We ran ωB97M-V//ωB97X-D3(BJ) on the gas-phase dissociation iPr-fmd⁺ (rearranged) → CH3CHNCHNCH(CH3)2 + CH3⁺ (parent molecule: the neutral radical of the N,N'-diisopropylformamidinato ligand) (remark: not checked against measurements) and found that its D(0 K) is 5.23 eV.
We ran r2SCAN-D4//ωB97X-D3(BJ) on the gas-phase ion-pair dissociation e⁻ + GeFI<sub>2</sub> → GeFI⁺ + I⁻ + e⁻ (remark: not checked against measurements) and found that its 0 K thermochemical threshold energy is 7.48 eV.